Computed values

BaLaSbTe (P4/mmm)
functional: r²SCAN
net magnetic moment: 0.00 μB/atom

AlB2-type zirconium diboride (P6/mmm), spin-orbit: if heavy
functional: r²SCAN
phonon-limited resistivity at 300 K along the best direction in r2SCAN, with any correction for spin-orbit coupling: 4.84 μΩ cm
ratio of the highest to the lowest resistivity by direction in r2SCAN, with any correction for spin-orbit coupling: 1.23
phonon-limited resistivity at 77 K by Ziman's formula in r2SCAN, with any correction for spin-orbit coupling: 0.25 μΩ cm
rise of the phonon-limited resistivity with temperature at 300 K: 0.518 % per K
Drude lifetime of the electrons at 300 K in r2SCAN, with any correction for spin-orbit coupling: 46.1 fs
plasma energy in r2SCAN, with any correction for spin-orbit coupling: 4.54 eV

Rb₂GeH₂ (P-1)
functional: r²SCAN
density: 2.23 g/cm³
energy above competing phases: 109 meV/atom
cohesive energy: 2.14 eV/atom
states at Fermi level: 0.24 per eV per atom

TlYTe₄ (P4/nbm)
functional: r²SCAN+rVV10
volume: 32.9 Å³/atom